First-principles data

PET-MAD-S 1.6 (machine-learned potential) predicts that HfTi3Si4 (Pm) (+1.5% biaxial strain in the (001) plane) has an energy relative to the unstrained cell of 5.816 meV/atom and a mean in-plane stress, positive in tension of 3.968 GPa.
PBE predicts that PtNbSi$_2$ (Pmmm) has an energy of formation of -0.49 eV/atom.
LDA gives Ga$_2$ScYO$_6$ (P2$_1$/c) a hole mass (harmonic mean over directions) of 1.128 m_e.
PET-OMat-S (machine-learned potential) gives MnPtTe2 (Imm2) a lowest optical phonon at the zone centre (negative if imaginary) of 44.79 cm⁻¹.
Experiment gives InSb (zincblende, F-43m) a band gap of 0.18 eV (298 K). r²SCAN predicts that wurtzite InSb (P63mc) (remark: doubtful: so small a gap may close between the k-points) has a calculated band gap of 0.05 eV.
HSE06@PBE predicts that orthorhombic distrontium silicide (+1.5% biaxial strain in the (010) plane) has a calculated smallest direct gap of 0.879 eV.
PBEsol predicts that Zn3O4 (Fd-3m) (on the lattice of Ni3O4) has a density of states within about 0.4 eV of the Fermi level of 0.741 states/eV per atom.
LDA predicts that ZnSiN2 (P-6m2) has a lowest optical phonon at the zone centre (negative if imaginary) of -385.8 cm⁻¹.
GW (G₀W₀@PBE) gives orthorhombic potassium niobate a calculated smallest direct gap of 4.067 eV.
PBEsol predicts that lanthanum lutetium oxide (P3m1) (remark: without LO-TO splitting) has a top optical phonon of 528 cm-1.
PBE+U gives V$_3$Ni$_2$Sr$_5$O$_{14}$ (P-3m1) a volume of 13.4 Å³/atom.
WC predicts that LuLi$_2$Cl$_5$ (I4/m) (-2.25% uniaxial strain along [110]) has a calculated band gap of 4.43 eV.